| Formula | Space group | System | Functional | Result |
|---|---|---|---|---|
| Ge2SiN4 | Cc | - | LDA | calculated lowest direct bandgap 2.764 eV |
| RuIr2NbO8 | Cmm2 | +1.6% uniaxial strain parallel to [001] | r²SCAN | net spin moment 0.09 μB/atom |